[r2SCAN meta-GGA] hexagonal Fe₃Sn, under +3.6% shear between [11-20] and [0001]: DOS near EF (about ±0.2 eV) = 0.533 states/eV per atom, spin polarization ratio near the Fermi energy = -31.98 %, largest atomic spin magnetic moment = 2.796 μB, strain energy Es = 2.777 meV atom⁻¹, τ = 1.648 GPa [lab value: unstrained Fe3Sn (D0_19, P63/mmc): ordered moment = 2.27 μB (for Fe, 77 K)]
[SevenNet-0 (machine-learned potential)] Ge1 I6 In1 Sb1 in P312, trigonal: modulus of rigidity (Hill average) = 4.64 GPa, modulus of elasticity (Hill average) = 12.06 GPa, c11 = 21.77 GPa, c12 = 10.04 GPa, c13 = 7.48 GPa, c33 = 8.82 GPa
[PET-OMat-S (machine-learned potential)] C1 N1 Ti1 V1 in R3m, rhombohedral, pressure: 7.5 GPa (remark: without LO-TO splitting): top zone-centre optical mode = 715 1/cm
[LDA (VWN)] Ag1 Al1 Ni1 Ti1 in F-43m, cubic, pressure: 8 GPa: DOS near EF (about ±0.2 eV) = 0.543 states/eV per atom, mean Fermi velocity ⟨vF⟩ = 3.334 10⁵ m/s